Q: What does PBEsol on r²SCAN geometries give for substitutional Ag on the W site in amorphous W39Si23N38 (site-averaged) (remark: not checked against measurements; a learned potential made the glass; sites were chosen for an easy hop of the host's atom)?
A: The activation barrier for a jump into an adjacent vacant W site is 1.14 eV.